Compound; System; Theory; Remark; Ga 2p binding energy relative to the average for gallium in the defect-free film [eV]
amorphous InGaZnO4 (a-InGaZnO4); "Ga atom (with a share of the trapped electrons; neighbours O at 1.92, 1.94 and 1.94 Å; nearest metal Zn at 2.48 Å; 3.1 Å from the defect) at interstitial H (charge -1; as a hydroxyl; nearest metals Ga at 2.4 Å, Ga at 2.5 Å, Zn at 2.8 Å, Ga at 2.9 Å and Ga at 3.1 Å)"; LAK ΔSCF on r2SCAN geometries; "not checked against measurements; a learned potential made the glass; metals trap two of the electrons, and in HSE06 such forms are almost never as stable as charge +1; without the cell's charged background, about 0.2 eV higher per unit of positive charge"; -0.62